Computed values

Within BEEF-vdW, dolomite-type SrSnB2O6 (compare: mixture) is found to have a BEEF-vdW formation energy of -2.431 eV/atom, a BEEF-vdW ensemble standard deviation of the formation energy of 0.231 eV/atom, an ensemble error estimate for the energy with respect to the mixture of competing phases of 26 meV per atom and a fraction of the ensemble in which it is lower in energy than the mixture of competing phases of 97 %.
HgNiPr (space group Cmcm, orthorhombic) (compare: mixture) was studied in BEEF-vdW, where its BEEF-vdW formation energy equals -0.341 eV/atom, its BEEF-vdW ensemble standard deviation of the formation energy equals 0.164 eV/atom, its ensemble error estimate for the energy with respect to the mixture of competing phases equals 33 meV per atom and its fraction of the ensemble in which it is lower in energy than the mixture of competing phases equals 78 %.